Simulation summary

LDA predicts that Cs3BaH5 (P-3m1) has a formation energy from the elements of -0.4 eV/atom.
RPBE predicts that a MnFeSb(001) slab (P4/nmm, #129) has an E_ads(H) from RPBE of 0.40 eV, a CO adsorption energy (RPBE) of -0.68 eV and a RPBE adsorption energy of H relative to that of CO of 1.09 eV.
r²SCAN+rVV10 gives LiCd2InTe4 (I-42m, #121) a theoretical minimum direct band gap of 1.61 eV.
HSE06 predicts that TlMgCl3 (R-3, #148) has a theoretical minimum direct band gap of 4.79 eV.
HSE06 gives K3Na2AlO4 (P1, #1) a theoretical minimum direct band gap of 4.22 eV.
HSE06 predicts that CsSrI3 (Pm-3m, #221) has a theoretical energy gap of 4.7 eV.
r²SCAN predicts that the (001) surface of AcTcSi (P4/nmm) has a work function of 2.2 eV.
HSE06 with PBE spin-orbit shift and PBE potential alignment predicts that SiGe on Ge7Sn at −2% strain, with Si–Si pairs (remark: positive if it keeps its carrier in the second material) has a valence band offset of 0.417 eV and a CBO of 0.106 eV.
r²SCAN predicts that Pb2ZnWO6 (Fm-3m, #225) has a formation energy from the elements of -1.8 eV/atom.
r²SCAN+rVV10 predicts that HfBrCl (P3m1, #156) has a magnetic moment of 0.0 Bohr magnetons per atom.
r²SCAN gives Sr3Cu2As2F2 (R-3m, #166) a magnetic moment of 0.0 Bohr magnetons per atom.
As measured, Bi2Te2Se (R-3m) has a density of 8.08 g/cm³ (kawazulite, calculated from X-ray cell). r²SCAN+D4 predicts that tetradymite-type Bi2Te2Se has a calculated density of 7.48 g/cm^3 and a formation energy with respect to competing phases of -12 meV/atom.
PET-MAD, by classical dynamics predicts that BaCO3 (R3m) (element: O, temperature: 1200, vacancies: 2) (remark: an upper limit) has a log₁₀ D*(O) (value or upper bound, 1200 K, 2% O vacancies, uMLIP MD) of -6.19 cm²/s.
r²SCAN predicts that a NaHgPO4(010) slab (Cmcm, #63) has a γ_surf of 0.3 J/m².
r²SCAN+rVV10 predicts that Yb2HfZrSb2 (P-4m2) has a V/N of 25 Å³/atom.
Our DFT code (r²SCAN) predicts that GaSb doped to 10^19.45 cm⁻³ with germanium, grown at 700 °C in 10^−1 bar of hydrogen with the anion chemical potential a fraction 0 of the way from the anion-poor to the anion-rich limit, and subsequently annealed at 450 °C has a log₁₀ of the valence-band hole concentration in cm⁻³ of 19.86, a log10 of the compensating charge concentration in cm⁻³ of 13.95, a common logarithm of the solubility per cubic centimeter of 20.74 and a supersaturation (μ − μ_sat) of -0.633 eV.
Measurements on LiO (hexagonal, P63/mmc) find a density of 2.31 g/cm³ (298 K). PBE predicts that LiO (Fm-3m) (no spin) has a calculated density of 2.27 g/cm^3, an atomisation energy per atom of 3.28 eV/atom and a DOS at the Fermi level of 1.36 per eV per atom.
VASP (PBE, rigid bands) predicts that H|Si1Ge1|CH3 at +1% strain with 5×10¹² holes per cm² has a Stark-induced change in the band gap of -44 meV.
r²SCAN predicts that NaAl3Ti2O9 (R-3, #148) has a theoretical minimum direct band gap of 3.89 eV.
Our DFT code (r²SCAN) gives ZnO containing 10^16.65 Li atoms/cm³, grown at 1300 °C and anion richness 1 (0 = anion-poor, 1 = anion-rich) an electronic chemical potential μ_e at T = 300 K of 0.194 eV, an acceptor ionization energy of 0.234 eV, a common logarithm of the solubility per cubic centimeter of 21.21 and a supersaturation (μ − μ_sat) of -2.09 eV.
r²SCAN+rVV10 predicts that TiGeSi2O8 (P-4m2) has a V/N of 12 Å³/atom.
HSE06 gives Cr2UO9 (P-1, #2) a theoretical minimum direct band gap of 3.48 eV.
PET-MAD, on a structure that it relaxed and DFT didn't predicts that a Nb3C2S2(0001) slab (P-3m1, #164) has an E_ads(H) (MLIP relaxation and energy) of 0.40 eV.
r²SCAN+rVV10 predicts that Ca2MgAs2 (Cmc21, #36) has a calculated density of 3.38 g/cm^3, a formation energy with respect to competing phases of -9 meV/atom and an atomisation energy per atom of 3.74 eV/atom.